Calculated properties

Within rev-vdW-DF2, AuCNO in Pm is found to have a mean distance between the gold site and the 2 closest atoms of 2.104 Å.